crystal & symmetry & case & theory & result \\
\hline
AgPt$_{6}$Fe & #123 & - & SevenNet-l3i5 (machine-learned potential) & formation energy 0.0 eV/atom \\
Rh$_{2}$BaSb$_{2}$ & #139 & - & PET-MAD-S 1.6 (machine-learned potential) & shear modulus (Hill average) 20.79 GPa; Young's modulus (Hill average) 55.25 GPa; elastic constant C11 97.55 GPa; elastic constant C12 32.57 GPa; elastic constant C13 46.30 GPa; elastic constant C33 54.69 GPa \\
PtNiLa$_{2}$O$_{6}$ & #12 & spiral order, spins rotating in 120° steps & LDA+U & largest spin moment on one atom 1.656 μB; energy relative to the parallel start -7.142 meV per Ni atom \\
KSbF6 & R-3 & - & N12 & mean electron effective mass 0.99 m_e \\